- TaO(AsO4) (P2_12_12_1, #19): DFT (r2SCAN) mean atomic volume 15.2 Å³/atom
- Ba3ReN4I (P21/m): r2SCAN+rVV10 volumetric mass density 6.11 g/cm3, energy above the lowest-energy combination of other phases -137 meV atom⁻¹, cohesive energy 5.19 eV atom⁻¹
- V3BN (Cmcm, #63): DFT (r2SCAN) mean atomic volume 9.8 Å³/atom
- BaBr2 (Fm-3m, #225), temperature: 300: Boltzmann equation in PET-MAD, on a structure that the potential relaxed and DFT didn't directionally averaged lattice contribution to the thermal conductivity at 300 K (MLFF + BTE) 1.90 W/mK, lattice thermal conductivity along the most conductive direction at 300 K from the Boltzmann transport equation with a machine-learned potential 1.90 W/mK, smallest eigenvalue of κ_lat (ML potential, phonon BTE, T = 300 K) 1.90 W/mK, ratio of maximum to minimum directional lattice thermal conductivity at 300 K from the Boltzmann transport equation with a machine learning interatomic potential 1.00, orientation-averaged phonon thermal conductivity at 300 K excluding phonon-isotope scattering (BTE with MLIP force constants) 1.91 W/mK, average fractional linewidth Γ/ω at T = 300 K from the phonon BTE with an ML potential 3.6 %
- Zr2BI2 (P-3m1, #164): DFT (LDA) volumetric mass density 6.54 g/cm3, D(EF) 0.30 per eV per atom
- K2SnF6 (P31c): r2SCAN, harmonic r2SCAN-calculated lowest optical vibrational frequency at Γ (minus sign for imaginary modes) 42 cm⁻¹, r2SCAN maximum zone-center phonon frequency without the nonanalytic correction 578 cm⁻¹, lowest phonon frequency at cell-doubling wave vectors from r2SCAN (negative values denote imaginary modes) 27 cm⁻¹, max. imag. phonon freq. (r2SCAN, listed as negative, 0 if none) 0 cm⁻¹, ω_max (r2SCAN) 592 cm⁻¹, average phonon frequency (r2SCAN) 234 cm⁻¹
- Cs2BeGeSe4 (Fddd), gap: HSE06, wavelength: 345, thickness: 500: an independent-particle absorption spectrum (r2SCAN+rVV10, shifted to HSE06's gap) calculated optical absorption edge minus bandgap 0.32 eV, refractive index n (λ = 345 nm) 2.47, birefringence at 345 nm 0.317
- BaMg2Sb2 (I4/mmm): r2SCAN, of the electrons alone, at long wavelengths optical index n 3.182, n_max − n_min 0.200
- InCrO3 (R-3, #148), start: HSE06: G0W0 from HSE06 HSE06+G0W0 band gap 3.90 eV, minimum direct quasiparticle gap within a single spin channel (G_0W_0, HSE06 starting point) 4.31 eV, exchange splitting of the conduction band minimum from G0W0 on top of HSE06 0.14 eV, VBM spin splitting (G0W0, HSE06 starting point) 1.69 eV
- LiAl3CO3 (Cmc2_1, #36): DFT (r2SCAN) volumetric mass density 2.87 g/cm3, energy above the lowest-energy combination of other phases -2 meV atom⁻¹, cohesive energy 5.81 eV atom⁻¹
- Mn2FeMoO6 (P1): r2SCAN+U volumetric mass density 5.29 g/cm3, energy above the lowest-energy combination of other phases 90 meV atom⁻¹
- Na2BiCuCl6 (R3, #146): r2SCAN+rVV10 mean atomic volume 25.2 Å³/atom
- Pb2(BO3)F (P1, #1): DFT (r2SCAN) net magnetic moment μ 0.00 μB per atom
- ThZnP2 (P3m1, #156): hybrid DFT (HSE06) calculated E_gap 1.58 eV
- ThPo (P-6m2): r2SCAN+rVV10 volumetric mass density 10.97 g/cm3, energy above the lowest-energy combination of other phases 52 meV atom⁻¹, cohesive energy 5.28 eV atom⁻¹, D(EF) 0.26 per eV per atom
- SrPb3O6 (R3, #146): DFT (r2SCAN) static dielectric constant 27.3
- NaAgS (P4/nmm, #129): DFT (r2SCAN) calculated minimum direct band gap 0.78 eV
- CaPt4Cd4 (I4/mmm, #139): DFT-PBE mean atomic volume 18.6 Å³/atom
- K2NiP2 (Cmcm, #63): DD-r2SCANH calculated E_gap 1.69 eV
- ZnAl2SnAs4 (I-4): hybrid DFT (HSE06) calculated E_gap 1.50 eV
- BaLaInTe3 (C2/m, #12): hybrid DFT (HSE06) mean atomic volume 39.2 Å³/atom
- NaOH·H2O (Pc, #7): rev-vdW-DF2 formation energy from the elements -1.19 eV atom⁻¹ [experimental value: NaOH(H2O) (Pbca): formation enthalpy = -732.7 kJ/mol, or -1.266 eV/atom (298 K)]
- SrSnS2 (Pm, #6): r2SCAN+rVV10 effective hole mass mh* along the direction of largest mass 1.75 m_e, energy separation to the next band at the valence band maximum 2.58 eV, minimum interband spacing to the next-higher band over near-edge electron states 1.18 eV, smallest separation ΔE_min to the next band for near-edge hole states 2.18 eV, energy separation between the CBM and the opposite-spin conduction band edge 0.00 eV, energy separation between the VBM and the opposite-spin valence band edge 0.00 eV
- LiCu3S (P4/nmm, #129): DFT-PBEsol calculated E_gap 0.00 eV